surface-fluorinated monoclinic HfO2(-111) (F areal density 18.3 nm⁻²), one impact of a neutral 75 eV Ar atom, θ = 0° from the surface normal, impact parameter b = 1.14 Å (F, height 1.0 Å) and 1.30 Å (Hf, depth 0.5 Å), T_slab = 0 K, depth = 0 at the topmost host atom, negative above by r²SCAN molecular dynamics (remark: one trajectory, not a mean) -> kinetic energy of the projectile (at 0.7 fs) 75.02 eV, kinetic energy of the projectile (at 4.1 fs) 74.91 eV, kinetic energy of the projectile (at 7.5 fs) 73.67 eV, kinetic energy of the projectile (at 11 fs) 67.28 eV, kinetic energy of the projectile (at 14.7 fs) 56.93 eV, kinetic energy of the projectile (at 18.8 fs) 48.73 eV
non-polar orthorhombic (Pbcn) ZrO2 with N on 3.12% of the anion sites and Cl on 3.12% of the anion sites, unstrained Zr32O60N2Cl2 supercell by DFT-r2SCAN (remark: not checked against measurements) -> calculated band gap (counting any defect levels) 4.3 eV